Calculated properties

reaction Al(CH₃)₂ClF(a) → Al(CH₃)₂F(a) + Cl(a) on Al-terminated γ-TiAl(110); r²SCAN+rVV10//rev-vdW-DF2 (remark: this method puts whole depositions too far uphill; the slab's lower magnetic state isn't used); ΔE of reaction with adsorbates at infinite separation 0.12 eV
W(110) (clean surface), reaction MoOCl4 → MoOCl3* + Cl* at a full inhibitor layer of acetylacetone (enol) (bound by Hacac → C5H7O2* + ½ H2; 2.7 per nm²), less one molecule per cell,, 1.48 nm² cell; rev-vdW-DF2//r²SCAN+rVV10 (remark: not checked against measurements; other bonds change too); ΔE_rxn (separated reactants → adsorbed products) -5.59 eV
the reaction SiH2N(CH3)2* → SiHN(CH3)2* + H* on Si-terminated C49-TiSi2(021) (axes a < c < b); RPBE//rev-vdW-DF2 (remark: not checked against measurements); ΔE of reaction with adsorbates at infinite separation -0.53 eV
reaction Al(CH3CH(CH2)CH3)2(EtCp)* → Al(CH3CH(CH2)CH3)(EtCp)* + CH3CH(CH2)CH3* on Al/Co-terminated CoAl(110); rev-vdW-DF2 (remark: this method puts whole depositions too far uphill; the program warned about an electronic state); ΔE of reaction with adsorbates at infinite separation -0.59 eV
surface reaction CH₃C(CH₃)NCCH₂_ads → CH₃C(CH₃)NC_ads + CH₂_ads at the Ni/Si-terminated (111) surface of NiSi; r²SCAN+rVV10//rev-vdW-DF2 (remark: not checked against measurements); ΔE of reaction with adsorbates at infinite separation -0.32 eV
decomposition of the SiN adsorbate to N and Si adatoms on molybdenum (321); optB88-vdW//rev-vdW-DF2 (remark: not checked against measurements); ΔE of reaction with adsorbates at infinite separation -0.44 eV
surface reaction CCHCHCHCCHC_ads → CHCCHCHCHC_ads + C_ads over Rh(211); RPBE//rev-vdW-DF2 (remark: not checked against measurements); ΔE of reaction with adsorbates at infinite separation -0.39 eV
the reaction MoO2(HCl)(NH2)* → MoO2(NH2)* + HCl* on Mo/N-terminated β-Mo2N(001); RPBE//rev-vdW-DF2 (remark: this method puts whole depositions too far uphill; a bond is so stretched that an adsorbate may be little more than its pieces); ΔE of reaction with adsorbates at infinite separation 0.06 eV
the reaction CH2C(CH)OH* → CH2C(CH)O* + H* on Ru(0001); rev-vdW-DF2 (remark: not checked against measurements); ΔE of reaction with adsorbates at infinite separation -0.26 eV
Na₂Si₂O₅ glass, reaction Si-O + H2O → Si-OH + H-O of one molecule with one Si-O bond, at one 1.67 Å bond picked for a low product, with the attacked Si bonded to 4 O, and the leaving O to 2 Si and 1 Na at angles of 92° and 150° to the bond; r²SCAN+rVV10 (remark: this method missed its lab check on reaction energies; a learned potential made the glass; other bonds change too; the search is unsure in glasses with a metal); product-state energy with the free molecule plus empty glass as the zero of energy (negative = more stable) -1.45 eV
Si₅₂N₅₆H₁₆ model of Si-rich a-SiN:H with 13% hydrogen content, reaction Si-N + NH3 → Si-NH2 + H-N of one molecule with one Si-N bond, at one 1.78 Å bond picked as typical, with the attacked Si bonded to 3 N and 1 Si, and the leaving N to 3 Si at angles of 116° and 122° to the bond; r²SCAN+rVV10 (remark: this method missed its lab check on reaction energies; the glass is a bond-switching model; the attacked bond doesn't fully break); product-state energy with the free molecule plus empty glass as the zero of energy (negative = more stable) 1.51 eV
PtSi(011) surface step from PtCl₂* + H* to PtCl* + HCl* (terminating layer Si, crystal axes b < a < c); r²SCAN+rVV10//rev-vdW-DF2 (remark: this method puts whole depositions too far uphill); ΔE of reaction with adsorbates at infinite separation 1.66 eV
a-Al₂O₃ with 7.2 F/nm², reaction HfCl4 → HfCl3* + Cl*, 1.11 nm² cell; HSE06-D3(BJ)//r²SCAN+rVV10 (remark: not checked against measurements; one patch of a glass that a learned potential made; the slab has a lower form); ΔE_rxn (separated reactants → adsorbed products) -2.10 eV
amorphous SiO₂ surface with an OH density of 4.1 nm⁻², reaction OH* + APTES → C9H22NO3Si* + H2O (APTES = (3-aminopropyl)triethoxysilane), 1.45 nm² cell; optB88-vdW//r²SCAN+rVV10 (remark: not checked against measurements; one patch of a glass that a learned potential made; the slab has a lower form); ΔE_rxn (separated reactants → adsorbed products) -1.50 eV; ΔE_rxn (separated reactants → separated products) -0.56 eV; desorption energy of the gaseous by-product 0.94 eV
reaction Ir(EtCp)(cod)* → Ir(EtCp)* + cod* on Ir(111), cod: 1,5-cyclooctadiene; RPBE//rev-vdW-DF2 (remark: this method puts whole depositions too far uphill); ΔE of reaction with adsorbates at infinite separation -0.98 eV
the reaction Ti(N(CH3)2)2Cl2* → Ti(N(CH3)2)Cl2* + N(CH3)2* on N/Ti-terminated TiN(100); RPBE//rev-vdW-DF2 (remark: this method puts whole depositions too far uphill); ΔE of reaction with adsorbates at infinite separation 0.57 eV